DFT results

Q: What does DFT-r2SCAN give for SrTiN2 (P-6m2)?
A: The electronic DOS in a window of about ±0.2 eV centered on the Fermi energy is 0.164 states/eV per atom and the average Fermi velocity is 2.121 10⁵ m/s.